Computed values

According to r²SCAN+rVV10, orthorhombic Ba2OSe (space group Pmmn, No. 59) has a B0 of 47 GPa.

At the DFT-r2SCAN level, trigonal Mg2HfZr3N6 (space group P3m1, No. 156) shows a shear modulus μ of 127 GPa and an E-modulus of 315 GPa.

According to vdW-DF-cx, orthorhombic SiOS (space group C2221, No. 20) has an average volume per atom of 17.2 Å³/atom.

At the HISS level, dimorphite (tetraarsenic trisulfide) (space group Pnma, No. 62) shows a calculated HISS band gap of 3.06 eV and a calculated Eg^dir − Eg (HISS) of 0.00 eV.